Computed values

| Compound | System | Method | Substitution energy [eV] |
|---|---|---|---|
| α-elemental tantalum | substitutional Hf (Hf_Ta), 1 in 32 | BEEF-vdW | 0.40 |